Simulation summary

r2SCAN with HSE06 band edges run on gamma-manganese tetraphosphide, oxygen replacing phosphorus, site 4a at 0.2 0.25 0.44, in the growth that favours it most finished: formation energy with the Fermi level at midgap = 2.74 eV
r2SCAN+rVV10 with HSE06 band edges run on NbOF3 (niobium oxytrifluoride) in #63, molybdenum replacing niobium, in the growth that favours it most (remark: further charges may be stable) finished: formation energy with the Fermi level at midgap = -1.18 eV
r2SCAN with HSE06 band edges run on Ba5Re3O15Cl in P63cm, O vacancy, site 12d at 0.13 0.39 0.94, in the growth that favours it most (remark: further charges may be stable) finished: formation energy with the Fermi level at midgap = -1.02 eV
r2SCAN with HSE06 band edges run on Ba2LaTaO6 in C2/m, Y on Ba's site, in the growth that favours it most (remark: further charges may be stable) finished: formation energy with the Fermi level at midgap = 0.78 eV